DFT results

compound  case  method  remark  isotropic HFCC for lanthanum-139 [MHz]  anisotropic HF constant b of ¹³⁹La (defined by A∥ = a + 2b) [MHz]
hexagonal lanthanum sesquioxide  Al atom occupying a La lattice site adjacent to a Sr atom occupying a La lattice site, charge 0, spin 1/2, about C1 symmetry, nucleus: La with 7 O at 2.35 to 2.76 Å, 2.75 Å from the atom with the most spin  HSE06  a lower, rearranged state exists; the isotropic part lacks core polarization  -18.7  0.45